Simulation summary

HSE06 gives an In vacancy near the HfO2/InAs(001) interface with In termination (6.7 Å into the InAs from interface 2, the lower cation-terminated (001) face of InAs against HfO2, at a site bonded to 4 As) (remark: one site in one model; the defect moves or rebonds away from this site) a net spin moment (charge state +2) of 1 μB, a shortest distance across the vacancy, As-As (charge state +2) of 2.50 Å and a largest Hirshfeld spin of one atom, on In (charge state +2) of 0.40 μB.
rev-vdW-DF2 gives the band of the C-C stretch of CH3 bonded to C (mixed with the N-C stretch of CH3 bonded to N; the higher in wavenumber of 2 such; 3 modes per cell) at the reacting site after the step O-H* + Hf(NEtMe)4 → O-Hf(NEtMe)3* + HNEtMe on SiO2(101) (α-cristobalite, 4.9 single silanols/nm²) (1.6 nm² cell) (remark: such values missed their lab check in r2SCAN+rVV10; the product may have lower forms) a harmonic wavenumber (intensity-weighted mean) of 1016 cm-1.
r2SCAN with HSE06 band edges gives Ag on Hf's site in HfO2 (P42/nmc) (with the pure elements as reservoirs) (remark: not checked against measurements) a formation energy with Fermi level in mid gap of 9.58 eV and a most stable charge with Fermi level in mid gap of -3 e.
HSE06 predicts that Ti on Ga's site in zinc-blende GaP (F-43m) (charge 0, spin 1/2, about D2 symmetry, nucleus: P with 3 Ga at 2.35 to 2.37 Å and 1 Ti at 2.42 Å, 2.42 Å from the atom with the most spin, mean of 4 alike) (remark: the isotropic part lacks core polarization) has an isotropic ³¹P hyperfine coupling a of -52.6 MHz and an axial ³¹P hyperfine coupling b (A∥ = a + 2b) of -3.59 MHz.
r²SCAN gives Ga at the As site near the interface of pseudomorphic In0.5Ga0.5As on an InP(001) substrate (3.8 Å into the In0.5Ga0.5As from interface 1, at a site bonded to 2 Ga + 2 In) (remark: one site in one model; the same calculation in HSE06 missed its lab check) an effective correlation energy U (charge 0) of 0.38 eV and an effective correlation energy U (charge -1) of 0.34 eV.
PBEsol on r2SCAN geometries predicts that titanium-site chromium in cubic RuTi (Pm-3m, no. 221) (rich limits set by the pure elements or spontaneous vacancies, ignoring other compounds) (remark: not checked against measurements) has a solution energy (Ru-rich, Cr from bulk Cr) of 0.63 eV and a solution energy (Ti-rich, Cr from bulk Cr) of 2.14 eV.
optB88-vdW//rev-vdW-DF2 predicts that I loss from SiI2* to give SiI* and I* on the Si-terminated (210) facet of HfSi (axis convention b < c < a) (remark: the same calculation in rev-vdW-DF2 missed its lab check) has an activation barrier from the adsorbed reactant of 0.13 eV and an energy of the transition state relative to the gas-phase reactant of -3.05 eV.
ωB97M-V//ωB97X-D3(BJ) predicts that the gas-phase proton-transfer reaction VCl4 + HCOOH → V(HCOO)Cl3 + HCl (remark: this method missed its lab check on transition metals' reaction enthalpies) has a reaction enthalpy at 298 K of 17.4 kJ/mol, a Gibbs energy of reaction at 100 °C and 1 bar of 22.5 kJ/mol, a Gibbs energy of reaction at 200 °C and 1 bar of 23.6 kJ/mol, a Gibbs energy of reaction at 300 °C and 1 bar of 24.5 kJ/mol and a Gibbs energy of reaction at 400 °C and 1 bar of 25.3 kJ/mol.
HSE06 on r2SCAN geometries predicts that an O atom (bonded to 3 In and 1 Zn; 3.52 Å from the defect) at an O vacancy (charge +2; the missing O was bonded to 3 In and 1 Zn; nearest metals Zn at 2.1 Å, In at 2.4 Å, In at 2.5 Å, In at 2.6 Å and In at 3.1 Å) in amorphous indium zinc oxide with an atomic In:Zn ratio of 5:1 (remark: such values missed their lab check; a learned potential made the glass) has a quadrupole coupling C_Q of ¹⁷O of 1.49 MHz.
LAK on r2SCAN geometries gives a Ga atom (bonded to 4 O; 3.65 Å from the defect) at an O vacancy with one H 2.3 Å away (charge -1; as H on metal; the missing O was bonded to 3 In and 1 Ga; the metals nearest to the vacant site are In at 1.9 Å, In at 1.9 Å, Ga at 2.1 Å, In at 2.6 Å and Ga at 3.6 Å) in amorphous InGaZnO4 (remark: such values missed their lab check; a learned potential made the glass; it may ionize in a larger cell; metals trap two of the electrons, and in HSE06 such forms are almost never as stable as charge +1) a quadrupole coupling C_Q of ⁷¹Ga of 11.5 MHz.
rev-vdW-DF2 gives the reaction AlH2I* → AlH2* + I* on Al/Cu-terminated θ-CuAl2(101) (remark: this method puts whole depositions too far uphill) a reaction energy (each species adsorbed separately) of -0.12 eV.
rev-vdW-DF2 predicts that an ordered monolayer of the phosphonic acid C11H25O3P (R-PO(OH)2 → RPO3H* + ½ H2, R = undecyl) on (111) face of bare rhodium (4.02 molecules per nm², 1 per cell) (remark: not checked against measurements) has a reaction energy per molecule (from the uncoated surface and the gas, negative if favourable) of -2.33 eV, a reaction energy per area (from the uncoated surface and the gas, negative if favourable) of -9.4 eV/nm² and a work function of the uncoated surface of 5.46 eV.